Calculated properties

With MACE-MPA-0 (machine-learned potential), we obtain for Ag2S (Cmcm, No. 63) (-1% biaxial strain in the (001) plane) (remark: doubtful: it relaxed to a cell whose proportions differ from the given one's by over 8%) a strain-induced change in total energy of 1.188 meV atom⁻¹ and an average in-plane stress (tensile positive) of -0.845 GPa.
With DFT (PBEsol), we obtain for CoCuGe2 (Pnnm, No. 58) a mass density of 7.930 g cm⁻³, a mean nearest-neighbour (NN) spacing of 2.405 Å, a length of lattice vector a of 4.872 Å, a b of 6.480 Å, a c-axis length of 3.551 Å and an average Co-site bond length (8 nearest neighbors) of 2.427 Å.